TaFeLaKO6 [P4mm], neutral V_O defect (site 4 of 4), 30 atoms per supercell, pure elements as reference by DFT-r2SCAN (remark: not the ground state; doubtful: it includes the strain energy of another functional's geometry) → formation energy 4.18 eV